First-principles data

Task: estimate the DFT-PBEsol result for ScInAl2N4 (Pm, monoclinic).
Answer: lattice parameter a 5.136 angstrom, cell length b 3.292 angstrom, lattice constant c 5.875 angstrom, crystal density 4.510 g/cc, mean nearest-neighbor separation 1.944 angstrom and lattice angle β of the conventional cell 90.20 deg